Task: estimate the r²SCAN+rVV10//rev-vdW-DF2 result for the reaction NiCp(NO)* → Ni(Cp)* + NO* on Al-terminated NiAl(100) (remark: this method puts whole depositions too far uphill; an adsorbate's ring lies on the surface, and has nearly left its metal).
Answer: energy change of the surface reaction, each species adsorbed on its own -1.72 eV

Task: estimate the rev-vdW-DF2 result for the dissociation of adsorbed SiH₃Cl into adsorbed SiH₂Cl and adsorbed H on the Si-terminated (011) surface of IrSi (b < a < c setting) precovered with 5.1 F per nm² (supercell area of 1.57 nm²) (remark: not checked against measurements; it may split as it lands).
Answer: energy change of the surface reaction, each species adsorbed on its own -1.25 eV

Task: estimate the optB88-vdW//rev-vdW-DF2 result for the reaction SiBrI* → SiBr* + I* on Si-terminated Mo5Si3(110) (remark: not checked against measurements).
Answer: energy change of the surface reaction, each species adsorbed on its own -0.59 eV

Q: What does ωB97M-V//r²SCAN+rVV10 give for the etch step *Ti + *OH + HBr(g) → *Ti-Br + H2O(g) (HBr turning OH into H2O; once the site has reacted with 1 HBr) on bare anatase TiO2(001) (1.28 nm² cell) (remark: not checked against measurements; the surface is metastable, as it has a lower form)?
A: The net reaction energy including product desorption, relative to the separated reactants is -0.21 eV.

Task: estimate the rev-vdW-DF2 result for HCOOH* → CHOH* + O* on Mo(321) precovered with 3.6 N(CH₃)₂/nm² (supercell area of 1.11 nm²) (remark: not checked against measurements; an adsorbed state may be short-lived).
Answer: energy change of the surface reaction, each species adsorbed on its own -0.96 eV

Task: estimate the r²SCAN+rVV10//rev-vdW-DF2 result for the reaction Ti(N(CH3)2)2Cl* → Ti(N(CH3)2)2* + Cl* on Si/Ti-terminated C54-TiSi2(131) (axes a < b < c) (remark: this method puts whole depositions too far uphill).
Answer: energy change of the surface reaction, each species adsorbed on its own 0.10 eV

Q: What does optB88-vdW//rev-vdW-DF2 give for the reaction ZrCp2Cl2* + Al(C2H5)3* → Al(C2H5)3Cl* + ZrCp2Cl* on Al-terminated D023-ZrAl3(110) (remark: this method puts whole depositions too far uphill)?
A: The energy change of the surface reaction, each species adsorbed on its own is -0.19 eV.

Q: What does RPBE//r²SCAN+rVV10 give for the ligand transfer F* + Al(CH3)3 → CH3* + AlF(CH3)2, which hands CH3 to the added Al atom (originally bonded to 5 F; already with 2 CH3 in place of as many F) on α-AlF₃ (011̄2) surface with one additional AlF₃ unit on it (1.92 nm² supercell) (remark: not checked against measurements; other bonds change too)?
A: The E(adsorbed products) − E(separated reactants) is 0.04 eV.

Task: estimate the HSE06-D3(BJ)//r²SCAN+rVV10 result for the reaction OH* → O* + H* (decomposition of an adsorbed fragment; the group's H moves to a surface Si atom that is two bonds from its site, and its O atom bonds to a surface Ge atom that is bonded to its site) at the two atoms of one dimer (Si-OH and Si-H) on otherwise uncovered Si₀.₅Ge₀.₅(001)-2×1, commensurate with the silicon lattice at −2.0% strain (2.36 nm² supercell) (remark: not checked against measurements; its electronic state is in doubt; one random arrangement of the alloy).
Answer: ΔrE 0.54 eV and reaction energy to the product, at the best site found -0.57 eV

Q: What does optB88-vdW//rev-vdW-DF2 give for the reaction Al(C2H5)I* → Al(C2H5)* + I* on Al/Cu-terminated θ-CuAl2(101) (remark: this method puts whole depositions too far uphill)?
A: The energy change of the surface reaction, each species adsorbed on its own is -0.03 eV.

Q: What does r²SCAN+rVV10//rev-vdW-DF2 give for the reaction Hf(CH3O)(MeCp)2* → Hf(CH3O)(MeCp)* + (MeCp)* on Hf/N-terminated HfN(100) (remark: this method puts whole depositions too far uphill)?
A: The energy change of the surface reaction, each species adsorbed on its own is -0.55 eV.

Q: What does optB88-vdW//rev-vdW-DF2 give for the reaction Hf(CH3)2Cp2* + H* → Hf(CH3)Cp2* + CH4* on Si-terminated HfSi(210) (axes b < c < a) (remark: this method puts whole depositions too far uphill)?
A: The energy change of the surface reaction, each species adsorbed on its own is -0.76 eV.

Task: estimate the optB88-vdW//rev-vdW-DF2 result for the reaction CCCH2CH2C(O)O* + O* → CCCH2CHC(O)O* + OH* on Ir(100) (remark: not checked against measurements).
Answer: energy change of the surface reaction, each species adsorbed on its own 0.08 eV

Task: estimate the RPBE//rev-vdW-DF2 result for the reaction SiH₄* + I* → SiH₃* + HI* on Si-terminated NbSi₂(101̄2) precovered with 5.2 I per nm² (supercell area of 1.53 nm²) (remark: not checked against measurements; the layer rearranges into a higher form than its reference, and a lower one may exist; an adsorbed state may be short-lived).
Answer: energy change of the surface reaction, each species adsorbed on its own 0.50 eV

Task: estimate the rev-vdW-DF2//r²SCAN+rVV10 result for the etch step *RuF3 + *F → RuF4(g) (the Ru is an adatom, and takes F from the terrace) on (110) surface of RuAl with 9.0 terrace F per nm² (1.00 nm² supercell) (remark: not checked against measurements; its electronic state is in doubt; r2SCAN+rVV10's magnetism here may be an artefact; the initial surface has a lower form).
Answer: ΔEr to the lowest-energy adsorbed product found 0.78 eV

Q: What does rev-vdW-DF2 give for AlH(CH₃)₂Cl* + Cu* ⟶ AlH(CH₃)Cl* + Cu(CH₃)* on the mixed Al-Cu termination of the η2 phase of CuAl, (001) with axes b < c < a (remark: this method puts whole depositions too far uphill)?
A: The energy change of the surface reaction, each species adsorbed on its own is -0.48 eV.